Task: estimate the r2SCAN+rVV10 with independent particles and HSE06's gap, where absorption reaches 1 per μm result for LiAgGe2Te3 (R3m) (gap: HSE06, wavelength: 589, thickness: 500) (remark: by direct transitions alone, 0.17 eV above the indirect gap).
Answer: photon energy at which the absorption coefficient reaches 1 μm⁻¹ 1.37 eV

Task: estimate the r2SCAN result for tetragonal Li2Sn3 (No. 127).
Answer: total magnetic moment per atom 0.0 μB/atom

Task: estimate the r2SCAN result for LiNbO3-type LiReO3.
Answer: total magnetic moment per atom 0.0 μB/atom

Q: What does r2SCAN give for trigonal Mg2Au2Sn (No. 164)?
A: The width of the photon-energy interval showing hyperbolic behaviour is 0.00 eV, the CIELAB chroma C*ab is 4, the CIE L* is 85, the redness (a*) is -4, the b* color value (+ yellow, − blue) is -1 and the lowest plasma energy ħω_p over all polarisations is 4.13 eV.

Task: estimate the r2SCAN result for cubic Th2RuZn (No. 225).
Answer: volumetric mass density 11.27 g/cm³, energy relative to competing phases 191 meV per atom, cohesive energy of the solid 5.15 eV per atom and DOS at the Fermi level 0.73 per eV per atom

Task: estimate the r2SCAN result for Pt2GeSiTe2 (P21).
Answer: theoretical min. direct gap 0.87 eV

Q: What does r2SCAN give for monoclinic CaO2 (calcium peroxide) (No. 15)?
A: The E_form is -2.2 eV per atom.
As measured, CaO2 (tetragonal, I4/mmm) has a formation enthalpy of -659 kJ/mol.

Task: estimate the PBEsol with the coupling to phonons result for hexagonal AcIr3Al2 (No. 191).
Answer: Sommerfeld constant γ 16.33 mJ/(mol K²)

Q: What does r2SCAN give for monoclinic La2C2S (No. 12)?
A: The total magnetic moment per atom is 0.0 μB/atom.

Task: estimate the r2SCAN result for tetragonal Ba2Nb3O7 (No. 123).
Answer: E_form -3.0 eV per atom

Task: estimate the r2SCAN with independent particles and G0W0's gap, at long wavelengths result for InSn2F5 (P-1) (gap: G0W0, wavelength: 589, thickness: 500).
Answer: long-wavelength refractive index (IPA) 1.77 and long-wavelength birefringence in the independent-particle approximation 0.084

Q: What does HSE06+D3 give for hexagonal LiCdAl3As4 (No. 186)?
A: The volume per atom is 21 Å³/atom.

Q: What does r2SCAN give for monoclinic hafnium molybdate (No. 15)?
A: The static relative permittivity is 13.

Q: What does r2SCAN give for orthorhombic IrB (iridium monoboride) (No. 63)?
A: The volume-normalized absorption cross-section of a small spherical particle in water, averaged over λ = 700–1350 nm is 2.9 μm² per μm³ and the volume-normalized absorption cross-section of a small spherical particle in water, averaged over λ = 400–700 nm is 7.3 μm² per μm³.

Q: What does r2SCAN, averaged at 300 K give for monoclinic CuGa2Ge2P5 (No. 5)?
A: The average hole effective mass is 0.31 m_0.

Task: estimate the r2SCAN+rVV10 result for monoclinic PdBrF (No. 13).
Answer: min ω_opt(Γ) 61 cm^-1 and max. Gamma-point phonon frequency (incl. LO/TO splitting) 569 cm^-1

Task: estimate the HSE06 result for orthorhombic Tl2Ni3S4 (No. 69).
Answer: theoretical band gap Eg 1.4 eV

Q: What does r2SCAN give for layered LiRhO2 (temperature: 300)?
A: The lattice thermal conductivity along the most conductive direction at room temperature (BTE, r2SCAN) is 8.19 W/m-K, the isotropic average of the lattice thermal conductivity tensor at room temperature without isotopic disorder (phonon Boltzmann equation, r2SCAN meta-GGA) is 6.44 W/m-K, the four-phonon scattering fraction for heat-carrying modes at room temperature from the Boltzmann transport equation with r2SCAN is 32 %, the phonon mean free path at 50% cumulative lattice thermal conductivity at room temperature (BTE, r2SCAN) is 8.1 nm and the relative increase in r²SCAN κ_lat at room temperature on removing phonon-isotope scattering is 0.4 %.

Task: estimate the r2SCAN result for monoclinic LuCrSeS (No. 8).
Answer: theoretical min. direct gap 0.79 eV

Q: What does PBE give for hexagonal LaNi2Be3Al6 (No. 191)?
A: The total magnetic moment per atom is 0.0 μB/atom.

Q: What does r2SCAN give for tetragonal PdPtAgHg (No. 139)?
A: The volumetric mass density is 15.13 g/cm³, the cohesive energy of the solid is 3.38 eV per atom and the DOS at the Fermi level is 0.338 per eV per atom.

Q: What does r2SCAN give for orthorhombic NaNdTi2O6 (No. 63) (remark: 4f levels left out)?
A: The theoretical min. direct gap is 2.64 eV.

Q: What does r2SCAN give for rhombohedral Bi6MoO12 (No. 148)?
A: The total magnetic moment per atom is 0.0 μB/atom.

Task: estimate the r2SCAN result for orthorhombic LiTi2O4 (No. 44).
Answer: volumetric mass density 3.99 g/cm³, cohesive energy of the solid 6.25 eV per atom and DOS at the Fermi level 0.202 per eV per atom